Simulation summary

When the etch step (*Si)2(*SiH)SiF + HF(g) → (*Si)2SiF2 + *SiH2 (HF breaking the Si-Si dimer bond; biaxially strained by +2%) on dimerized Si(100)-(2×1) with one terminal Si-H bond per dimer atom (computational cell spanning 1.23 nm² in the surface plane) is calculated with transition-state theory on rev-vdW-DF2//r2SCAN+rVV10 (remark: r2SCAN+rVV10 missed its lab check on barriers), the log base 10 of the number of barrier crossings per second per open site from the gas at 25 °C and 1 Torr is -13.6, the log base 10 of the number of barrier crossings per second per open site from the gas at 250 °C and 1 Torr is -6.4, the log base 10 of the number of barrier crossings per second per open site from the gas at 600 °C and 1 Torr is -2.4, the base-10 logarithm of the first-order rate constant in s⁻¹ for reaction of the adsorbed reactant at 25 °C is -9.6, the base-10 logarithm of the first-order rate constant in s⁻¹ for reaction of the adsorbed reactant at 250 °C is -0.1 and the base-10 logarithm of the first-order rate constant in s⁻¹ for reaction of the adsorbed reactant at 600 °C is 4.9.

When the etch step (*O)Si(CH3)3 + HBr(g) → (*O)SiBr(CH3)2 + CH4(g) (HBr replacing CH3) on α-cristobalite SiO$_{2}$(101) with 2.4 -OSi(CH3)3 nm⁻² and 2.4 OH nm⁻² (simulation cell with a 1.63 nm² cross-section parallel to the surface) is calculated with transition-state theory on ωB97M-V//r2SCAN+rVV10 with a CCSD(T) cluster correction (remark: r2SCAN+rVV10 missed its lab check on barriers), the log10 of the rate in s⁻¹ at which a free site reacts over the barrier with the gas at 1 Torr, 25 °C is -19.8, the log10 of the rate in s⁻¹ at which a free site reacts over the barrier with the gas at 1 Torr, 250 °C is -10.3, the log10 of the rate in s⁻¹ at which a free site reacts over the barrier with the gas at 1 Torr, 600 °C is -5.1, the log10 of the first-order rate constant in s⁻¹ for reaction of the adsorbed reactant at 25 °C is -15.1, the log10 of the first-order rate constant in s⁻¹ for reaction of the adsorbed reactant at 250 °C is -3.2 and the log10 of the first-order rate constant in s⁻¹ for reaction of the adsorbed reactant at 600 °C is 3.0.